Compound, System, Functional, Remark, Result
reaction AlH3(N(CH3)3)* → AlH3* + N(CH3)3* on Al/Ni-terminated NiAl(110) precovered with 1.2 acac per nm², "1.64 nm² cell, acac: acetylacetonate", r²SCAN+rVV10//rev-vdW-DF2, "the same calculation in rev-vdW-DF2 missed its lab check on clean surfaces' barriers; only an estimate, as no saddle converged; the clean surface's cell may differ in width; the clean surface's value is doubtful", "energy of the transition state less that on the clean surface, both relative to the gas -0.01 eV"
monolayer NbOCl₂ in the NbOI₂ structure, "+1% equibiaxial strain, uniform 180° polarization switching, no cell relaxation", HSE06 on r²SCAN+rVV10 geometries, not checked against measurements; not at this method's own saddle, switching barrier 76.27 meV per 8-atom cell